Simulation summary

According to DFT (PBE), YB6(1 1 1) (Pm-3m, no. 221) (9.5 Å thick film) has a mean nearest-neighbour (NN) spacing of 1.799 angstrom, a height difference between the highest and lowest nuclei in the film of 7.790 angstrom and a smallest interatomic separation of 1.610 angstrom.
At the r²SCAN+D3(BJ) level, an ultrathin sheet of ordered Sb2Se1.5Te1.5 (C2/m, no. 12) (1-layer) shows a mean nearest-neighbour (NN) spacing of 2.884 angstrom, a thickness excluding van der Waals radii of 7.246 angstrom, an a-axis lattice constant of 4.140 angstrom and a lattice parameter b of 7.164 angstrom.
At the DFT (PBEsol) level, the (11-20) surface of millerite (NiS) (R3m) (9.4 Å film) shows a mean nearest-neighbour (NN) spacing of 2.184 angstrom, a height difference between the highest and lowest nuclei in the film of 8.051 angstrom and a smallest interatomic separation of 2.164 angstrom.
At the DFT (PBEsol) level, Rb2Pd3Se4(0 1 0) (Fddd, no. 70) (11.1 Å thick film) shows a mean nearest-neighbour (NN) spacing of 2.643 angstrom, a height difference between the highest and lowest nuclei in the film of 9.185 angstrom and a smallest interatomic separation of 2.374 angstrom.
At the DFT (PBE) level, ordered ZnS0.5Se0.5(11-20) (R3m, no. 160) (3.9 Å thick film) shows a mean nearest-neighbour (NN) spacing of 2.307 angstrom, a height difference between the highest and lowest nuclei in the film of 2.508 angstrom and a smallest interatomic separation of 2.269 angstrom.
According to DFT (PBEsol), ThCr2Si2-type BaPd2As2(1 0 0) (4.5 Å thick film) has a mean nearest-neighbour (NN) spacing of 2.590 angstrom, a height difference between the highest and lowest nuclei in the film of 2.429 angstrom and a smallest interatomic separation of 2.474 angstrom.
At the DFT (PBE) level, L10 AuAg(1 1 0) (8.2 Å thick film) shows a mean nearest-neighbour (NN) spacing of 2.878 angstrom, a height difference between the highest and lowest nuclei in the film of 6.213 angstrom and a smallest interatomic separation of 2.848 angstrom.
According to DFT (PBEsol), ordered Hf1.5Ti0.5N(0 1 0) (Amm2, no. 38) (3.7 Å thick film) has a mean nearest-neighbour (NN) spacing of 2.123 angstrom, a height difference between the highest and lowest nuclei in the film of 2.845 angstrom and a smallest interatomic separation of 2.081 angstrom.